Computed values

Calculations on the (11-20) surface of LaNiO<sub>6</sub>I [#149] (10.4 Å film) with LDA (remark: doubtful: it includes the strain energy of another functional's geometry) yield a surface formation energy of 0.5 J m-2.
Calculations on Al4TiGeO10 [Amm2] with r²SCAN+rVV10 yield a calculated largest eigenvalue gap in the neighborhood of the Fermi level of 3.660 eV and a calculated highest occupied to lowest unoccupied eigenvalue gap of 3.660 eV.
With MN12-L, we obtain for Ti<sub>2</sub>MoSi<sub>2</sub> [#127] a density of states within about 0.4 eV of the Fermi energy of 0.424 states/eV per atom.
Calculations on ZrSnPtSe<sub>5</sub>S [#8] with r²SCAN+rVV10 yield a mean S–neighbor distance (3 nearest neighbors) of 2.467 Å and a mean Se–neighbor distance (3 nearest neighbors) of 2.663 Å.